SnF₃ [P4₂/mcm]
functional: r2SCAN shifted to the HSE06 gap
energy at which direct absorption first reaches 1 per micrometre: 4.74 eV
calculated E_onset − Eg: 0.60 eV
energy at which direct absorption first reaches 10 per micrometre: 4.82 eV
linear absorption coefficient (direct transitions, 589 nm): 0.00 per μm
ideal solar cell efficiency for a 0.5 μm thick absorber with direct absorption only: 0.0 %

LiPaBr₆ [C2/m]
functional: r2SCAN+rVV10 shifted to the HSE06 gap
energy at which direct absorption first reaches 1 per micrometre: 3.49 eV
calculated E_onset − Eg: 0.18 eV
energy at which direct absorption first reaches 10 per micrometre: 3.68 eV
linear absorption coefficient (direct transitions, 589 nm): 0.00 per μm
ideal solar cell efficiency for a 0.5 μm thick absorber with direct absorption only: 1.2 %

Rb3Ca2I2Cl5 [I4/mmm]
functional: r2SCAN shifted to the HSE06 gap + spin-orbit coupling
energy at which direct absorption first reaches 1 per micrometre: 5.14 eV
calculated E_onset − Eg: 0.17 eV
energy at which direct absorption first reaches 10 per micrometre: 5.76 eV
linear absorption coefficient (direct transitions, 589 nm): 0.00 per μm
ideal solar cell efficiency for a 0.5 μm thick absorber with direct absorption only: 0.0 %

CaAgCrCl6 [P-31c]
functional: r2SCAN+U shifted to the HSE06 gap
energy at which direct absorption first reaches 1 per micrometre: 3.41 eV
calculated E_onset − Eg: 0.16 eV
energy at which direct absorption first reaches 10 per micrometre: 3.47 eV
linear absorption coefficient (direct transitions, 589 nm): 0.00 per μm
ideal solar cell efficiency for a 0.5 μm thick absorber with direct absorption only: 1.7 %

Cs₂RbHg₂F₇ [I4/mmm]
functional: r2SCAN shifted to the HSE06 gap
energy at which direct absorption first reaches 1 per micrometre: 4.81 eV
calculated E_onset − Eg: 1.74 eV
energy at which direct absorption first reaches 10 per micrometre: 5.20 eV
linear absorption coefficient (direct transitions, 589 nm): 0.00 per μm
ideal solar cell efficiency for a 0.5 μm thick absorber with direct absorption only: 0.0 %

Na4CoTeO6 [P2/c]
functional: r2SCAN+U shifted to the HSE06 gap
energy at which direct absorption first reaches 1 per micrometre: 4.15 eV
calculated E_onset − Eg: 0.78 eV
energy at which direct absorption first reaches 10 per micrometre: 5.02 eV
linear absorption coefficient (direct transitions, 589 nm): 0.00 per μm
ideal solar cell efficiency for a 0.5 μm thick absorber with direct absorption only: 0.2 %

C₁₀H₁₂AgF₄N₂NbO₃ [Cmme]
functional: r2SCAN+rVV10 shifted to the HSE06 gap
energy at which direct absorption first reaches 1 per micrometre: 3.87 eV
calculated E_onset − Eg: 0.68 eV
energy at which direct absorption first reaches 10 per micrometre: 4.94 eV
linear absorption coefficient (direct transitions, 589 nm): 0.00 per μm
ideal solar cell efficiency for a 0.5 μm thick absorber with direct absorption only: 0.4 %

SrAgCrF₆ [P2₁/c]
functional: r2SCAN+U shifted to the HSE06 gap
energy at which direct absorption first reaches 1 per micrometre: 5.38 eV
calculated E_onset − Eg: 0.31 eV
energy at which direct absorption first reaches 10 per micrometre: 6.52 eV
linear absorption coefficient (direct transitions, 589 nm): 0.00 per μm
ideal solar cell efficiency for a 0.5 μm thick absorber with direct absorption only: 0.0 %